First-principles data

Task: estimate the PET-OMat-S (machine-learned potential) result for PdNi3Sn2Si2 [Pm].
Answer: volume per atom 15.6 Å³/atom